Calculated properties

compound; symmetry; case; method; remark; result
wurtzite Zn0.67Mg0.33O(0001) film sandwiched between Al-terminated NiAl(001) electrodes under short-circuit conditions; -; 8 cation planes thick, ordered alloy with zigzag chains of the rarer cation, CsCl-type NiAl strained to fit the film, single domain, at the interface that the polarization points away from; r2SCAN+rVV10; "not checked against measurements; an interface reacted"; "areal density of contacts between magnesium in the film and aluminum in the electrode 8.6 per nm²; shortest Mg(film)–Al(electrode) distance 3.01 Å; average Mg–Al contact length (Mg in the film, Al in the electrode) 3.08 Å"
SiN(CH3)2 on C-precovered (6.2 C/nm²) Ru/Si-terminated CsCl-type RuSi(110); -; 0.97 nm² cell; rev-vdW-DF2; "the surface itself rearranges; the layer rearranges into a higher form than its reference, and a lower one may exist; an adsorbed state may be short-lived; may include a further rebuilding of the surface"; "shortest Si–Ru bond length between adsorbate and surface 2.33 Å; shortest bond from adsorbate Si to surface Si 2.52 Å; C–N bond length in the adsorbate 1.46 Å; N–Si bond length in the adsorbate 1.70 Å"
beta-Ga2O3; C2/m; Li on Ga's site next to Ti on Ga's site, charge +2, spin 3/2, on the Ga site with 4 O at a mean 1.84 Å and the Ga site with 6 O at a mean 2.00 Å, about Cs symmetry, nucleus: O with 1 Li at 1.89 Å and 2 Ga at 1.89 to 2.01 Å, 2.99 Å from the atom with the most spin, mean of 2 alike; PBEsol on HSE06 geometries; the ground state is unsure; "isotropic ¹⁷O hyperfine constant A_iso -11.0 MHz; anisotropic part b of the ¹⁷O hyperfine interaction (A∥ = a_iso + 2b) -31.9 MHz; ¹⁷O quadrupolar coupling constant C_Q -7.92 MHz; integrated spin magnetization in the atom's Voronoi volume 0.638 electrons"
β-Si3N4; No. 176; C_Si-B_Si pair, net spin 1 μB at charge 0 and 0 μB at charge -1, in a metastable form at charge -1; HISS; "the pair isn't bound at some charges; from an extrapolated curve; such barriers missed their lab check, and real ones can be far lower"; classical hole trapping barrier from configuration-coordinate potential energy curves, defect charge -1 before capture 0.43 eV
Q³ α-cristobalite SiO2(101) surface (4.9 SiOH nm⁻²); -; "band of the rock of CH3 bonded to C (mixed with the rock of CH2 bonded to C and N; the 4th highest in wavenumber of 7 such; 3 modes per cell) at the reacting site after the step O-H* + Hf(NEt2)4 → O-Hf(NEt2)3* + HNEt2, 1.6 nm² cell"; rev-vdW-DF2; "such values missed their lab check in r2SCAN+rVV10; the product may have lower forms"; intensity-weighted harmonic frequency ΣI_iω_i/ΣI_i 760 cm^-1
reaction H2* → 2 H* on Ni-terminated δ-Ni2Si(100) (axes b < a < c) precovered with 5.7 Cl per nm²; -; 1.05 nm² cell; optB88-vdW//rev-vdW-DF2; "the same calculation in rev-vdW-DF2 missed its lab check on clean surfaces' barriers; the barrier may be too high, as the path starts above the reactants' lowest state"; "E_TS − E_IS, with the adsorbed reactant as initial state 0.50 eV; reverse activation energy relative to the separately adsorbed products 0.46 eV; TS energy vs. gas-phase reactant 0.00 eV; transition-state energy relative to that on the clean surface, both referenced to the gas phase 0.04 eV"
4H-SiC; -; V_C-S_C pair, 4H polytype, charge +1, spin 1/2, on the hexagonal site of C and the quasi-cubic site of C, about Cs symmetry, nucleus: Si with 2 C at 2.01 Å, 1 Si at 2.33 Å and 1 S at 2.44 Å, 2.66 Å from the atom with the most spin; DD-PBE0 on HSE06 geometries; the isotropic part lacks core polarization; "isotropic HFCC of ²⁹Si 52.2 MHz; axial component b of the ²⁹Si hyperfine tensor (A∥ = a + 2b) -7.37 MHz"
rutile GeO2 (P42/mnm) with Nb on 2.08% of the Ge sites (7.5×10²⁰ cm⁻³); -; periodic array of neutral dopants, at the undoped r2SCAN lattice, no spin-orbit coupling; TASK on r2SCAN geometries; not checked against measurements; "doping-induced valence band edge shift (aligned at the host cores) -0.010 eV; VBM spectral weight 99 %; Nb character at the top of the valence band 0.0 %; VBM exchange splitting ΔE_ex (minority − majority) -0.003 eV; E_C(doped) − E_C(undoped) with the host cores aligned 0.103 eV; retained spectral weight at the conduction band minimum (CBM) 96 %"
amorphous In-Ga-Zn oxide (In:Ga:Zn = 3:1:2); -; "O atom (bonded to 2 In, 1 Ga and 1 Zn; 2.83 Å from the defect) at interstitial H (charge -1; as a hydroxyl; nearest metals Ga at 2.3 Å, In at 2.6 Å, In at 2.8 Å, In at 2.8 Å and Ga at 3.0 Å)"; DFT-r2SCAN; "not checked against measurements; a learned potential made the glass; it may ionize in a larger cell; metals trap two of the electrons, and in HSE06 such forms are almost never as stable as charge +1; without the cell's charged background, about 0.2 eV higher per unit of positive charge; with the core hole its sign may differ"; "ΔE_B(O 1s, initial state) with respect to the pristine-film O average 0.28 eV; O 1s binding energy shift without final-state effects, relative to the same atom in the absence of the defect 0.01 eV"
amorphous InGaZnO4 with 6.9 OH per nm²; -; "band of the bend of OH bonded to Ga (the lower in wavenumber of 2 such; one mode per cell) at the reacting site before the step O-H* + HfCl4 → O-HfCl3* + HCl, 1.2 nm² cell"; DFT-PBEsol; "not checked against measurements; one small patch, and a learned potential made the glass"; per-cell infrared absorption intensity for light polarized normal to the surface 23 km/mol
Mn diffusion along the Σ5 (310)[001] symmetric tilt grain boundary in fcc Cu; -; -; RPBE; the same calculation in r2SCAN missed its lab check; "E_m(Mn_Cu–V_Cu) along [001] 0.94 eV; E_m(Mn_Cu–V_Cu) along [1-30] 0.96 eV; migration energy of the Mn interstitial or interstitialcy along [001] 0.93 eV; migration energy of the Mn interstitial or interstitialcy along [1-30] 1.03 eV"
bare Pt(111); -; ordered monolayer of the sulfonic acid C6H6O3S (R-SO3H → RSO3* + ½ H2, R = phenyl), 4.28 molecules per nm², 2 per cell; BEEF-vdW on rev-vdW-DF2 geometries; "not checked against measurements; includes a rearrangement of the surface"; monolayer formation energy per molecule from the uncoated substrate and the vapor (negative values favorable) -0.24 eV
amorphous ZrF4 model; -; reaction Zr* + 4 F* + 4 SiI4(g) → Zr vacancy + ZrI4(g) + 4 SiFI3(g) at a top Zr atom (originally bonded to 6 F), 1.39 nm² cell; ωB97M-V//r2SCAN+rVV10; "r2SCAN+rVV10 missed its lab check on which materials etch; one site of one small amorphous model"; overall reaction energy per removed atom 2.06 eV
Al2Pt; No. 225; point defect Ir_Pt, rich limits set by the pure elements or spontaneous vacancies, ignoring other compounds; RPBE on r2SCAN geometries; not checked against measurements; "Ir impurity formation energy in the Pt-rich limit, referenced to bulk Ir 0.54 eV; Ir impurity formation energy in the Al-rich limit, referenced to bulk Ir -2.10 eV"
aqueous reaction H3PO4 + Zn(OH)(TeH)(H2O)2 → Zn(OH)(OP(O)(OH)2)(H2O)2 + TeH2; -; undissociated molecules at 1 mol/L in pure water, no explicit solvent; LC-ωPBE-D3(BJ)/SMD//B3LYP-D4; checked against only a few measurements; free energy of reaction ΔG_r (T = 25 °C) -4.1 kJ mol⁻¹
gas-phase reaction PtCl4 → PtCl3 + Cl; -; -; CCSD(T)//PBE0-D3(BJ); "not checked against measurements; a large T1 diagnostic; the program warned about an electronic state"; bond dissociation energy at 298 K (as an enthalpy) 163.6 kJ mol⁻¹